[HSE06 + spin-orbit coupling] Cu2InAlSe2S2 (space group C2, monoclinic), electrons: Seebeck coefficient S at T = 300 K and doping concentration 1e+18 cm⁻³ = -273 μV/K, Seebeck coefficient S at T = 300 K and doping concentration 1e+19 cm⁻³ = -107 μV/K, Seebeck coefficient S at T = 300 K and doping concentration 1e+20 cm⁻³ = -29 μV/K
[HSE06 + spin-orbit coupling] Ge2TeS2 (space group Cc, monoclinic), holes: Seebeck coefficient S at T = 600 K and doping concentration 1e+18 cm⁻³ = 643 μV/K, Seebeck coefficient S at T = 600 K and doping concentration 1e+19 cm⁻³ = 445 μV/K, Seebeck coefficient S at T = 600 K and doping concentration 1e+20 cm⁻³ = 257 μV/K, Seebeck coefficient S at T = 600 K and doping concentration 1e+21 cm⁻³ = 102 μV/K
[r2SCAN+U] Sr2YFe3O8 (space group P4/mmm, tetragonal): formation energy = -2.6 eV per atom
[PBEsol + spin-orbit coupling] HfZnGaAl (space group Pmmm, orthorhombic): electron–phonon mass-enhancement parameter λ = 0.21, share of the total EPC constant due to the three lowest-frequency phonon branches = 31 %, superconducting T_c = 0.00 K, superconducting Tc from anisotropic theory = 0.00 K, Sommerfeld constant γ including the electron-phonon factor (1 + λ) = 2.8 mJ/(K² mol of formula units), DOS at E_F summed over both spin channels = 0.24 per eV per atom